Calculated properties

compound & space group & theory & magnetization M [μB/atom] \\
\hline
ThAl2Si & P-3m1 & r²SCAN & 0.00 \\
Ni4SiP & Pmn21 & r²SCAN & 0.00 \\